BaSrTi2O6 (Amm2)
functional: DFT (r2SCAN)
remark: doubtful
hole mass (harmonic mean over directions): 1.169 m_e

Pt₃CuAl₄ (R3, No. 146)
functional: DFT-PBEsol
density: 11.08 g/cm³
mean distance to the nearest neighbour: 2.554 Å
lattice constant a: 6.843 Å
lattice constant c: 8.390 Å
mean distance from the Cu site to its 7 nearest neighbours: 2.594 Å